Relaxed structures from a DFT study of the gas-phase ligand exchange RhHF5 + AlH3 → RhH2F4 + AlH2F

They can include metastable forms and fragments. Learned potentials proposed many of the starting structures.

The reactants' complex (1 Al, 5 F, 4 H and 1 Rh atoms, quartet), relaxed in ωB97X-D3(BJ):
11
pbc="F F F"
Rh 0.862 -1.021 -0.483
F -0.945 0.178 -0.897
F -0.13 -2.332 0.248
F 1.128 -1.981 -2.024
F 1.923 0.317 -1.053
F 0.474 0.071 1.119
H 2.093 -1.717 0.045
Al -1.119 1.008 0.652
H -0.409 2.515 0.765
H -1.693 2.526 -0.025
H -2.183 0.436 1.653
